Q: What does r2SCAN give for Y₂ScNbO₇ (#63)?
A: The density is 5.120 g/cm³, the mean distance to the nearest neighbour is 2.083 Å, the lattice constant a is 10.49 Å, the lattice constant b is 7.250 Å, the lattice constant c is 7.295 Å and the mean distance from the Y site to its 7 nearest neighbours is 2.325 Å.

Task: estimate the r2SCAN result for CoNiSi2 (P21).
Answer: shortest distance from Ni to its first shell of neighbours 2.330 Å and longest distance from Ni to its first shell of neighbours 2.733 Å

Task: estimate the r²SCAN+D3(BJ)-ATM+SOC result for Y₅HfN₆ (#12) (at a pressure of 10 GPa).
Answer: density of states within about 0.4 eV of the Fermi level 0.115 states/eV per atom

Task: estimate the PET-MAD-S 1.6 (machine-learned potential) result for Mg₃CuZn₂CdSi₂ (#38).
Answer: lowest optical phonon at the zone centre (negative if imaginary) 88.69 cm⁻¹

Task: estimate the PBEsol result for Ca₂Nb₂SnGe (#63) (uniaxially strained by -1% along [010]).
Answer: volume 22.6 Å³/atom

Task: estimate the PET-OMAD-S (machine-learned potential) result for Al₆Si₅ (#167).
Answer: volume 19.0 Å³/atom

Task: estimate the r2SCAN result for MgHgSe₂ (#122).
Answer: volume 27.8 Å³/atom

Q: What does HSE06 give for YTeSe₂O (#129)?
A: The calculated band gap is 0.00 eV.